{"formula": "KV₂AsO₈", "sg": "C2/m", "xc": "r2SCAN", "average electron effective mass [m_0]": 2.80}
{"formula": "rubidium gallium zirconium chloride RbGaZrCl₆", "sg": "P3̄1c", "xc": "r2SCAN+rVV10", "average electron effective mass [m_0]": 19.00}
{"formula": "rubidium aluminum hydride Rb₂AlH₅", "sg": "P4/mmm", "xc": "r2SCAN", "average electron effective mass [m_0]": 0.53}
{"formula": "Ac₂Mn₂O₃Se₂", "sg": "I4/mmm", "xc": "r2SCAN", "average electron effective mass [m_0]": 1.10}
{"formula": "lithium barium arsenide LiBa₂As₂", "sg": "C2/m", "xc": "r2SCAN+rVV10", "average electron effective mass [m_0]": 0.56}
{"formula": "TlVHCl₆", "sg": "P1", "xc": "r2SCAN+U+rVV10", "average electron effective mass [m_0]": 10.00}
{"formula": "CuC₃H₆S₃I", "sg": "P1̄", "xc": "r2SCAN+rVV10", "average electron effective mass [m_0]": 5.90}
{"formula": "Cs₅SbS₄Br₂", "sg": "Amm2", "xc": "r2SCAN+rVV10", "average electron effective mass [m_0]": 2.20}